Calculated properties

According to DFT (LDA), polar orthorhombic (Pca21) HfO2 with Al on 6.25% of the cation sites and Ta on 6.25% of the cation sites ((001) film at -2% biaxial strain, one quasi-random Hf28Al2Ta2O64 cell) (remark: not checked against measurements) has an a of 5.075 angstrom, a unit-cell parameter b of 4.842 angstrom and a cell length c of 5.045 angstrom.
At the r2SCAN+rVV10 level, rocksalt-structured AlN with substitutional Lu at a cation fraction of 8.33% (stress-free, one quasi-random Al44Lu4N48 cell) (remark: not checked against measurements) shows an a of 4.113 angstrom.
According to DFT (r2SCAN), polar o-phase HfO2 (Pca2_1) doped with Al on 6.25% of cation sites, with 1.56% of the O sites vacant for charge compensation and a further 1.56% vacant uncompensated (stress-free, one quasi-random Hf30Al2O62 cell) (remark: not checked against measurements) has an a of 5.232 angstrom, a unit-cell parameter b of 5.004 angstrom and a cell length c of 5.035 angstrom.
According to DFT-PBEsol, polar o-HfO2 with 3.12% of the cations replaced by Mg and 1.56% of the O sites left vacant as compensation ((111) film at -1% biaxial strain, one quasi-random Hf31MgO63 cell) (remark: not checked against measurements) has an a of 5.199 angstrom, a unit-cell parameter b of 5.004 angstrom and a cell length c of 5.035 angstrom.